Q: What does HSE06 ΔSCF on r2SCAN+rVV10 geometries give for a C atom (in C8H19HfN2O2; bonded to 2 O and C) of the adsorbed product of the step O-Hf(NEtMe)3* + AcOH → O-Hf(NEtMe)2(OAc)* + HNEtMe (earlier: Hf(NEtMe)4 binds at O-H and loses NEtMe as HNEtMe) on hydroxylated α-cristobalite SiO2(101) (single silanols, 4.9 OH/nm²) (coverage 0.61 × 10¹⁴ cm⁻²) (remark: not checked against measurements; the product may have lower forms; less sure, as electrons probably drifted into a level that the hole pulls down)?
A: The core-level C 1s binding-energy shift (relative to C bonded to 2 O and C in gaseous AcOH) is -1.05 eV.

Task: estimate the PBEsol ΔSCF on r2SCAN+rVV10 geometries result for a C atom (in C4H10Al; bonded to 3 H and C; 2.2 Å above the adsorbate-free surface's top heavy atom) of reacted AlEt3 (split into C4H10Al (on Ga and O) and C2H5 (on Ga)) on bare (010) face of beta-Ga2O3 (coverage 0.73 × 10¹⁴ cm⁻²) (remark: not checked against measurements; the surface is metastable, as it has a lower form; other products may be lower).
Answer: core-level C 1s binding-energy shift (relative to C bonded to 3 H and C in gaseous AlEt3) 0.34 eV

Task: estimate the r2SCAN ΔSCF on r2SCAN+rVV10 geometries result for a C atom (in a molecule with no bond to the surface; bonded to H, 2 C and Ru; one of 8 alike) of intact adsorbed Ru(EtCp)2 on Ru(0001) slab with H adatoms in threefold fcc sites at full monolayer coverage (coverage 0.99 × 10¹⁴ cm⁻²) (remark: not checked against measurements; the hole is probably overscreened in this small cell).
Answer: core-level C 1s binding-energy shift (relative to C bonded to H, 2 C and Ru in gaseous Ru(EtCp)2, a mean over 8 such atoms, after adding the adsorbate-free surface's work function) -0.54 eV and final-state (screening) part of the C 1s shift (relative to C bonded to H, 2 C and Ru in gaseous Ru(EtCp)2, a mean over 8 such atoms, after adding the adsorbate-free surface's work function) -0.96 eV

Task: estimate the PBEsol ΔSCF on r2SCAN+rVV10 geometries result for a C atom (in C6H6N; bonded to H and 2 C; one of 5 alike) of the adsorbed product of the step OH* + aniline → NHPh* + H2O on hydroxylated wurtzite ZnO(0001) surface with 5.6 OH per nm² in bridge sites (coverage 0.92 × 10¹⁴ cm⁻²) (remark: not checked against measurements; the slab has an unscreened polarization field; the product may have lower forms).
Answer: core-level C 1s binding-energy shift (relative to C bonded to H and 2 C in gaseous aniline, C-C 1.39 to 1.40 Å) -2.44 eV

Q: What does PBEsol ΔSCF on r2SCAN+rVV10 geometries give for a C atom (in a molecule with no bond to the surface; bonded to 2 H, C and Ru; one of 2 alike) of intact adsorbed (2,4-dimethylpentadienyl)(ethylcyclopentadienyl)ruthenium on amorphous Al2O3 with a surface OH density of 7.2 nm⁻² (coverage 0.90 × 10¹⁴ cm⁻²) (remark: not checked against measurements; one small patch, and a learned potential made the glass; the surface is metastable, as it has a lower form)?
A: The core-level C 1s binding-energy shift (relative to C bonded to 2 H, C and Ru in gaseous Ru(EtCp)(dmpd)) is -0.32 eV.

Task: estimate the PBEsol ΔSCF on r2SCAN+rVV10 geometries result for a C atom (in C5H3F6O2; bonded to H, O and 2 C) of reacted hexafluoroacetylacetone (enol) (turned into C5H3F6O2 (with H from the slab, on Si)) on Si(110), with one H on each top Si atom (coverage 0.80 per nm²) (remark: not checked against measurements; other products may be lower).
Answer: core-level C 1s binding-energy shift (relative to C bonded to O and 2 C in gaseous Hhfac, 1.23, 1.43 and 1.54 Å from its heavy neighbours) -2.41 eV

Task: estimate the PBEsol ΔSCF on r2SCAN+rVV10 geometries result for a C atom (bonded to 2 H, C and Al, and to Zr of the surface) of intact adsorbed AlEt3 on bare monoclinic-phase ZrO2 (-111) substrate (coverage 0.75 × 10¹⁴ cm⁻²) (remark: not checked against measurements).
Answer: core-level C 1s binding-energy shift (relative to C bonded to 2 H, C and Al in gaseous AlEt3) -0.76 eV

Q: What does HSE06 ΔSCF on r2SCAN+rVV10 geometries give for a C atom (bonded to 3 F and C; one of 2 alike) of intact adsorbed hexafluoroacetylacetone (enol) on GaN(10-10) (clean surface) (coverage 1.01 × 10¹⁴ cm⁻²) (remark: not checked against measurements; at best metastable, as a reacted form is lower; less sure, as electrons probably drifted into a level that the hole pulls down)?
A: The core-level C 1s binding-energy shift (relative to C bonded to 3 F and C in gaseous Hhfac, a mean over 2 such atoms) is -2.01 eV.

Q: What does r2SCAN ΔSCF on r2SCAN+rVV10 geometries give for a C atom (bonded to 2 F and C, and to Si of the surface) of intact adsorbed hexafluorobutadiene on bare (0001) face of beta-Si3N4 (coverage 0.67 × 10¹⁴ cm⁻²) (remark: not checked against measurements; the surface is metastable, as it has a lower form; at best metastable, as a reacted form is lower)?
A: The core-level C 1s binding-energy shift (relative to C bonded to 2 F and C in gaseous C4F6) is -1.88 eV, the initial-state part of the C 1s shift (relative to C bonded to 2 F and C in gaseous C4F6) is -0.58 eV and the final-state (screening) part of the C 1s shift (relative to C bonded to 2 F and C in gaseous C4F6) is -1.30 eV.

Task: estimate the r2SCAN ΔSCF on r2SCAN+rVV10 geometries result for a C atom (bonded to 3 H and C; one of 2 alike) of intact adsorbed SiH3(NEt2) on bare Mo(110) (coverage 0.89 per nm²) (remark: not checked against measurements; at best metastable, as a reacted form is lower; the hole is probably overscreened in this small cell; a charge-transfer final state, so the main line may lie higher).
Answer: core-level C 1s binding-energy shift (relative to C bonded to 3 H and C in gaseous SiH3(NEt2), after adding the adsorbate-free surface's work function) -0.55 eV and final-state (screening) part of the C 1s shift (relative to C bonded to 3 H and C in gaseous SiH3(NEt2), after adding the adsorbate-free surface's work function) -1.59 eV

Q: What does PBEsol ΔSCF on r2SCAN+rVV10 geometries give for a C atom (bonded to 2 H and 2 C; one of 2 alike) of intact adsorbed BuSH on clean C54-TiSi2(001) (coverage 0.64 × 10¹⁴ cm⁻²) (remark: not checked against measurements; the thin slab distorts; the surface is metastable, as it has a lower form; the hole is probably overscreened in this small cell)?
A: The core-level C 1s binding-energy shift (relative to C bonded to 2 H and 2 C in gaseous BuSH, the lower in binding energy of 2 such, after adding the adsorbate-free surface's work function) is -1.17 eV.